DFT results

compound; symmetry; method; remark; magnetic moment [μB per atom]
GeAs (germanium monoarsenide); Pbam; HSE06; -; 0.0
Ra3(PO4)2; R-3m; r²SCAN; -; 0.0
Cs2Rb6AuIn11; R-3c; r²SCAN; -; 0.0
Cu3GeTe2; P63/mmc; r²SCAN; -; 0.0
Li2W4O8I3Br7; P-1; r²SCAN; -; 0.0
MnCu7; C2/m; r²SCAN; the magnetic order is undecided; 0.5
Ba8CdSnSb6O24; I-4m2; r2SCAN+rVV10; -; 0.0
Ru2TiGe; P4/mmm; r²SCAN; -; 0.0
TiReO4; P2/c; r2SCAN+rVV10; -; 0.0
Be18Si5C14; P-4m2; r²SCAN; -; 0.0
AgBSe2; I-42d; r2SCAN+rVV10; -; 0.0
Li2TiMoO6; R3; r²SCAN; -; 0.0